ωB97X-D3(BJ) run on gaseous HfF2(OH)2⁺, doublet, cation of: difluorodihydroxohafnium finished: central atom–ligand distance d(Hf–F) = 1.872 Å, central atom–ligand distance d(Hf–O) = 2.003 Å, angle between two Hf–F bonds = 117 deg, θ_min(F–Hf–O) = 113 deg, maximum F–Hf–O valence angle = 118 deg, angle between two Hf–O bonds = 70 deg
ωB97X-D3(BJ) run on the reactant complex of the gas-phase protolysis HfF4 + HCOOH → Hf(HCOO)F3 + HF, singlet finished: Hf–F distance (bond broken in the reaction) = 1.99 Å, MBO of the Hf–F bond that breaks in the reaction = 0.73, H–O distance (bond broken in the reaction) = 1.00 Å, MBO of the H–O bond that breaks in the reaction = 0.88, d(Hf–O) for the bond formed by the reaction = 2.30 Å, Mayer bond order for the hafnium–oxygen bond established in the course of the reaction = 0.33
ωB97X-D3(BJ) run on the product complex of the gas-phase ligand exchange HfF4 + AlH(CH3)2 → HfHF3 + Al(CH3)2F, singlet finished: Hf–F distance (bond broken in the reaction) = 2.13 Å, MBO of the Hf–F bond that breaks in the reaction = 0.45, Al–H distance (bond broken in the reaction) = 4.04 Å, MBO of the Al–H bond that breaks in the reaction = 0.00, d(Hf–H) for the bond formed by the reaction = 1.83 Å, Mayer bond order for the hafnium–hydrogen bond established in the course of the reaction = 1.00
ωB97X-D3(BJ) run on gaseous HfF2(NH2)⁺, singlet, cation of: amidodifluorohafnium finished: central atom–ligand distance d(Hf–F) = 1.865 Å, r(Hf-N) = 1.957 Å, angle between two Hf–F bonds = 118 deg, F-Hf-N bond angle = 110 deg
ωB97X-D3(BJ) run on gas-phase HfF4···Zn(C2H5)2 adduct formed prior to ligand exchange to Hf(C2H5)F3 and Zn(C2H5)F, singlet state finished: Hf–F distance (bond broken in the reaction) = 1.94 Å, MBO of the Hf–F bond that breaks in the reaction = 0.87, Zn–C distance (bond broken in the reaction) = 2.01 Å, MBO of the Zn–C bond that breaks in the reaction = 0.76, d(Hf–C) for the bond formed by the reaction = 2.64 Å, Mayer bond order for the hafnium–carbon bond established in the course of the reaction = 0.26
ωB97X-D3(BJ) run on gaseous HfF(NMe2)2⁺, singlet, cation of: bis(dimethylamido)fluorohafnium finished: r(Hf-F) = 1.899 Å, central atom–ligand distance d(Hf–N) = 1.967 Å, F-Hf-N bond angle = 115 deg, angle between two Hf–N bonds = 116 deg
PBE0-D3(BJ) run on gaseous HfF4(NCMe), NCMe: acetonitrile finished: Hf-F bond length (central atom to ligand) = 1.907 Å, Hf-N bond length (central atom to ligand) = 2.408 Å, IAO charge on the central Hf = 1.90 e, QTAIM atomic charge q(Hf) at the central atom = 2.83 e
PBE0-D3(BJ) run on gaseous HfF4(NHMe2) finished: Hf-F bond length (central atom to ligand) = 1.912 Å, Hf-N bond length (central atom to ligand) = 2.413 Å, IAO charge on the central Hf = 1.90 e, QTAIM atomic charge q(Hf) at the central atom = 2.82 e
ωB97X-D3(BJ) run on gaseous HfF4(SMe2), name: (dimethyl sulfide)tetrafluorohafnium finished: central atom–ligand distance d(Hf–F) = 1.926 Å, r(Hf-S) = 2.761 Å, narrowest F–Hf–F angle = 100 deg, max. bond angle F-Hf-F = 121 deg, θ_min(F–Hf–S) = 79 deg, maximum F–Hf–S valence angle = 178 deg
ωB97X-D3(BJ) run on gaseous HfF(OH)2⁺, singlet, cation of: fluorodihydroxohafnium finished: r(Hf-F) = 1.872 Å, central atom–ligand distance d(Hf–O) = 1.864 Å, F-Hf-O bond angle = 112 deg, angle between two Hf–O bonds = 114 deg
ωB97X-D3(BJ) run on the gas-phase ligand exchange HfF4 + AlH(CH3)2 → HfHF3 + Al(CH3)2F finished: R_Hf–F (reacting bond in reactant 1) = 1.90 Å, first-reactant Mayer bond order for the Hf–F bond that undergoes reaction = 0.98, Hirshfeld partial charge on the Hf atom of the first reactant = 1.07 e, separation between the Al and H atoms of the second reactant's reacting bond = 1.59 Å, Al-H Mayer BO (reacting bond, reactant 2) = 0.94, Hirshfeld charge on Al in the second reactant = 0.55 e
ωB97X-D3(BJ) run on reaction intermediate of HfF4 + TiCl4 → HfClF3 + TiCl3F (ligand exchange, gas phase), total spin 0, having both the existing and the new bonds finished: Hf–F distance (bond broken in the reaction) = 2.20 Å, MBO of the Hf–F bond that breaks in the reaction = 0.30, Ti–Cl distance (bond broken in the reaction) = 2.62 Å, MBO of the Ti–Cl bond that breaks in the reaction = 0.46, d(Hf–Cl) for the bond formed by the reaction = 2.46 Å, Mayer bond order for the hafnium–chlorine bond established in the course of the reaction = 0.67
ωB97X-D3(BJ) run on transition state for the gas-phase silylation reaction HfF4 + SiH4 → Hf(SiH3)F3 + HF, singlet-state reaction finished: r_Hf–F (breaking bond) = 2.21 Å, Hf-F Mayer bond order (breaking bond) = 0.39, r_H–Si (breaking bond) = 2.00 Å, H-Si Mayer bond order (breaking bond) = 0.25, r(Hf–Si) for the bond being formed = 2.85 Å, Mayer bond index for the forming Hf-Si bond = 0.65
PBE0-D3(BJ) run on gaseous HfF (remark: spin-orbit coupling is treated only roughly) finished: Hf-F bond length (central atom to ligand) = 1.850 Å, IAO charge on the central Hf = 0.44 e, QTAIM atomic charge q(Hf) at the central atom = 0.72 e
ωB97X-D3(BJ) run on gaseous HfF4, name: hafnium tetrafluoride finished: central atom–ligand distance d(Hf–F) = 1.904 Å, narrowest F–Hf–F angle = 109 deg, max. bond angle F-Hf-F = 110 deg
ωB97X-D3(BJ) run on the gas-phase insertion HfF4 + SiH2 → Hf(SiH2F)F3 finished: R_Hf–F (reacting bond in reactant 1) = 1.90 Å, first-reactant Mayer bond order for the Hf–F bond that undergoes reaction = 0.98, Hirshfeld partial charge on the Hf atom of the first reactant = 1.07 e
ωB97X-D3(BJ) run on gaseous HfFCl3⁺, doublet, cation of: trichlorofluorohafnium finished: r(Hf-F) = 1.857 Å, center-to-ligand d_min(Hf–Cl) = 2.270 Å, longest Hf–Cl distance from the central atom to a ligand = 2.400 Å, narrowest Cl–Hf–Cl angle = 68 deg, max. bond angle Cl-Hf-Cl = 116 deg, θ_min(Cl–Hf–F) = 116 deg
PBE0-D3(BJ) run on gaseous HfF4(PMe3) finished: Hf-F bond length (central atom to ligand) = 1.912 Å, Hf-P bond length (central atom to ligand) = 2.837 Å, IAO charge on the central Hf = 1.83 e, QTAIM atomic charge q(Hf) at the central atom = 2.78 e
ωB97X-D3(BJ) run on gaseous HfF2(NH3), name: amminedifluorohafnium finished: central atom–ligand distance d(Hf–F) = 1.911 Å, r(Hf-N) = 2.367 Å, angle between two Hf–F bonds = 116 deg, θ_min(F–Hf–N) = 81 deg, maximum F–Hf–N valence angle = 163 deg